First-principles data

Q: What does rev-vdW-DF2 give for Ni in place of one Si atom 2.5 Å below the Si-terminated tetragonal MoSi2(112) surface?
A: The h_Ni above the clean-surface top atomic plane is -2.38 Å, the Ni displacement from the ideal lattice site is 0.13 Å, the nearest Ni–Si separation is 2.29 Å, the nearest Ni–Mo separation is 2.67 Å, the q$_{Bader}$(Ni) is -0.35 e and the max. host atom displacement is 0.20 Å.

Task: estimate the rev-vdW-DF2 result for Ni substituting for one W atom at a depth of 3.1 Å in Si-terminated tetragonal WSi$_2$(112).
Answer: h_Ni above the clean-surface top atomic plane -3.41 Å, Ni displacement from the ideal lattice site 0.27 Å, nearest Ni–Si separation 2.38 Å, q$_{Bader}$(Ni) -0.30 e and max. host atom displacement 0.40 Å